{"formula": "gas-phase dissociative ionization e⁻ + SiMe2Et → SiMe2⁺ + C2H5 + 2 e⁻", "xc": "CCSD(T)//ωB97X-D3(BJ)", "remark": "not checked against measurements", "thermochemical threshold energy at 0 K [eV]": 10.34}
{"formula": "gas-phase dissociative ionization e⁻ + Al(NEtMe)3 → Al(NEtMe)2 + NEtMe⁺ (rearranged) + 2 e⁻", "xc": "r²SCAN-D4//ωB97X-D3(BJ)", "remark": "not checked against measurements", "thermochemical threshold energy at 0 K [eV]": 8.95}
{"formula": "gas-phase dissociative electron attachment e⁻ + ZnEt(OSiH3) → Zn(OSiH3)⁻ + C2H5", "xc": "PBE0-D3(BJ)//ωB97X-D3(BJ)", "remark": "not checked against measurements", "thermochemical threshold energy at 0 K [eV]": 0.85}
{"formula": "the gas-phase ion-pair formation e⁻ + BeBr → Be⁺ + Br⁻ + e⁻", "xc": "ωB97M-V//ωB97X-D3(BJ)", "remark": "not checked against measurements", "thermochemical threshold energy at 0 K [eV]": 8.82}
{"formula": "gas-phase ion-pair formation e⁻ + TiCp(NMe2) → TiCp⁺ + NMe2⁻ + e⁻", "xc": "PBE0-D3(BJ)//ωB97X-D3(BJ)", "remark": "not checked against measurements", "thermochemical threshold energy at 0 K [eV]": 8.67}
{"formula": "gas-phase dissociative electron attachment e⁻ + Hf(NMe2)3 → Hf(NMe2)2 + NMe2⁻", "xc": "PBE0-D3(BJ)//ωB97X-D3(BJ)", "remark": "not checked against measurements", "thermochemical threshold energy at 0 K [eV]": 3.35}
{"formula": "gas-phase dissociative electron attachment e⁻ + Zn(NMe2) → Zn + NMe2⁻", "xc": "PBE0-D3(BJ)//ωB97X-D3(BJ)", "remark": "not checked against measurements", "thermochemical threshold energy at 0 K [eV]": -0.03}
{"formula": "the gas-phase dissociative electron attachment e⁻ + RuO2Br2 → RuO2Br + Br⁻", "xc": "PBE0-D3(BJ)//ωB97X-D3(BJ)", "remark": "not checked against measurements", "thermochemical threshold energy at 0 K [eV]": -1.30}
{"formula": "gas-phase dissociative ionization e⁻ + SiMe2(OH) → SiMe2 + OH⁺ + 2 e⁻", "xc": "B2GP-PLYP-D3(BJ)//ωB97X-D3(BJ)", "remark": "not checked against measurements", "thermochemical threshold energy at 0 K [eV]": 17.28}
{"formula": "gas-phase dissociative ionization e⁻ + Ru(EtCp)(CO) → Ru(CO)⁺ + EtCp + 2 e⁻", "xc": "PBE0-D3(BJ)//ωB97X-D3(BJ)", "remark": "not checked against measurements", "thermochemical threshold energy at 0 K [eV]": 11.08}
{"formula": "gas-phase dissociative ionization e⁻ + GeH3(SiMe3) → GeH3⁺ + SiMe3 + 2 e⁻", "xc": "ωB97M-V//ωB97X-D3(BJ)", "remark": "not checked against measurements", "thermochemical threshold energy at 0 K [eV]": 11.17}
{"formula": "gas-phase DI channel e⁻ + CH2=NH → 2e⁻ + H2CN + H⁺", "case": "parent molecule: methanimine", "xc": "B2GP-PLYP-D3(BJ)//ωB97X-D3(BJ)", "remark": "this method's mean absolute error is over its lab check's limit", "thermochemical threshold energy at 0 K [eV]": 17.23}
{"formula": "appearance of Cl⁺ from gaseous B2Cl4 under electron impact (co-products: BCl2BCl + 2 e⁻)", "case": "parent molecule: diboron tetrachloride", "xc": "CCSD(T)//ωB97X-D3(BJ)", "remark": "not checked against measurements", "thermochemical threshold energy at 0 K [eV]": 17.66}
{"formula": "the gas-phase dissociative ionization e⁻ + Zr(NEtMe)2 → Zr(NEtMe) + NEtMe⁺ (rearranged) + 2 e⁻", "xc": "B2GP-PLYP-D3(BJ)//ωB97X-D3(BJ)", "remark": "not checked against measurements; a ground state's spin is unsure", "thermochemical threshold energy at 0 K [eV]": 9.07}
{"formula": "the gas-phase dissociative ionization e⁻ + SO(OH)2 → S(OH)2⁺ + O + 2 e⁻", "case": "parent molecule: sulfurous acid", "xc": "ωB97M-V//ωB97X-D3(BJ)", "remark": "not checked against measurements", "thermochemical threshold energy at 0 K [eV]": 13.71}
{"formula": "gas-phase dissociative ionization e⁻ + SnCl3(dmae) → SnCl2(dmae)⁺ + Cl + 2 e⁻", "case": "dmae: 2-dimethylaminoethoxo", "xc": "B2GP-PLYP-D3(BJ)//ωB97X-D3(BJ)", "remark": "not checked against measurements", "thermochemical threshold energy at 0 K [eV]": 10.01}
{"formula": "the gas-phase dissociative ionization e⁻ + ZrCl3(NCO) → ZrCl2(NCO) + Cl⁺ + 2 e⁻", "xc": "r²SCAN-D4//ωB97X-D3(BJ)", "remark": "not checked against measurements", "thermochemical threshold energy at 0 K [eV]": 18.02}
{"formula": "gas-phase dissociative ionization e⁻ + IrCp(CO)(PH3) → IrCp(PH3)⁺ + CO + 2 e⁻", "xc": "ωB97M-V//ωB97X-D3(BJ)", "remark": "not checked against measurements; far from the other functionals", "thermochemical threshold energy at 0 K [eV]": 9.04}
{"formula": "gas-phase dissociative electron attachment e⁻ + AlCpCl2 → AlCl2⁻ + Cp", "xc": "B2GP-PLYP-D3(BJ)//ωB97X-D3(BJ)", "remark": "not checked against measurements", "thermochemical threshold energy at 0 K [eV]": 1.16}
{"formula": "gas-phase dissociative electron attachment e⁻ + MoO2(Me-amd)2 → MoO2(Me-amd)⁻ + Me-amd", "case": "Me-amd: N,N'-dimethylacetamidinato", "xc": "ωB97M-V//ωB97X-D3(BJ)", "remark": "not checked against measurements", "thermochemical threshold energy at 0 K [eV]": 1.64}
{"formula": "capture of a free electron by vapor-phase HfCl(OH) with dissociation to HfCl⁻ + OH", "xc": "r²SCAN-D4//ωB97X-D3(BJ)", "remark": "not checked against measurements; the spin-orbit correction may lower a closed shell slightly too much", "thermochemical threshold energy at 0 K [eV]": 5.19}
{"formula": "dipolar dissociation (DD) channel e⁻ + SF5Cl → Cl⁻ + [SF5]⁺ + e⁻ (gas phase)", "xc": "B2GP-PLYP-D3(BJ)//ωB97X-D3(BJ)", "remark": "not checked against measurements", "thermochemical threshold energy at 0 K [eV]": 8.53}
{"formula": "gas-phase ion-pair formation e⁻ + Fe(CO)4(CNMe) → Fe(CO)4⁺ + CNMe⁻ (as loosely held pieces) + e⁻", "case": "CNMe: methyl isocyanide", "xc": "B2GP-PLYP-D3(BJ)//ωB97X-D3(BJ)", "remark": "not checked against measurements; the double hybrid and the other functionals disagree; a ground state's spin is unsure", "thermochemical threshold energy at 0 K [eV]": 11.32}
{"formula": "gas-phase dissociative ionization e⁻ + WO(NMe2) → WO + NMe2⁺ + 2 e⁻", "xc": "CCSD(T)//ωB97X-D3(BJ)", "remark": "not checked against measurements; a ground state's spin is unsure; the ion is taken intact, though it has a lower isomer", "thermochemical threshold energy at 0 K [eV]": 12.39}
{"formula": "appearance of Cl⁺ from gaseous ZrH2Cl2 under electron impact (co-products: ZrH2Cl + 2 e⁻)", "xc": "ωB97M-V//ωB97X-D3(BJ)", "remark": "not checked against measurements; a structure keeps a stray imaginary mode", "thermochemical threshold energy at 0 K [eV]": 18.18}
{"formula": "dipolar dissociation (DD) channel e⁻ + SnF2Br2 → Br⁻ + [SnF2Br]⁺ + e⁻ (gas phase)", "xc": "PBE0-D3(BJ)//ωB97X-D3(BJ)", "remark": "not checked against measurements", "thermochemical threshold energy at 0 K [eV]": 9.03}
{"formula": "gas-phase dissociative ionization e⁻ + InMe(OMe)2 → In(OMe)2⁺ + CH3 + 2 e⁻", "xc": "PBE0-D3(BJ)//ωB97X-D3(BJ)", "remark": "not checked against measurements", "thermochemical threshold energy at 0 K [eV]": 9.93}
{"formula": "gas-phase DEA reaction SF5Cl + e⁻ → SF4Cl + F⁻", "xc": "r²SCAN-D4//ωB97X-D3(BJ)", "remark": "not checked against measurements", "thermochemical threshold energy at 0 K [eV]": 0.46}
{"formula": "gas-phase dissociative ionization e⁻ + Ru(EtCp)Me → Ru(EtCp)⁺ + CH3 + 2 e⁻", "xc": "ωB97M-V//ωB97X-D3(BJ)", "remark": "not checked against measurements", "thermochemical threshold energy at 0 K [eV]": 8.49}
{"formula": "gas-phase dissociative ionization e⁻ + Ru(EtCp)Et(CO)2 → Ru(EtCp)Et(CO)⁺ + CO + 2 e⁻", "xc": "PBE0-D3(BJ)//ωB97X-D3(BJ)", "remark": "not checked against measurements", "thermochemical threshold energy at 0 K [eV]": 8.52}
{"formula": "gas-phase DI channel e⁻ + CF2ICF2I → 2e⁻ + CF2ICF2⁺ + I", "case": "parent molecule: tetrafluoro-1,2-diiodoethane", "xc": "r²SCAN-D4//ωB97X-D3(BJ)", "thermochemical threshold energy at 0 K [eV]": 10.47}
{"formula": "gas-phase dissociative electron attachment e⁻ + AlCl(OSiMe3) → AlCl + OSiMe3⁻", "xc": "CCSD(T)//ωB97X-D3(BJ)", "remark": "not checked against measurements", "thermochemical threshold energy at 0 K [eV]": 0.69}